Calculated properties

Ba$_{2}$ZnSe$_{3}$ (space group Pnma) | DFT (r2SCAN) | density: 5.31 g/cm³ | energy above competing phases: -5 meV/atom | cohesive energy: 4.07 eV/atom
Pr$_{2}$BiVO$_{8}$ (space group I$\bar{4}$m2) | DFT (r2SCAN) | density: 5.75 g/cm³ | energy above competing phases: 100 meV/atom
GaGe (space group F$\bar{4}$3m) | DFT (r2SCAN) | density: 5.08 g/cm³ | cohesive energy: 3.18 eV/atom | states at Fermi level: 0.555 per eV per atom
TbMg4O(BO3)3 (space group Cm) | DFT (r2SCAN) | density: 4.09 g/cm³ | energy above competing phases: 47 meV/atom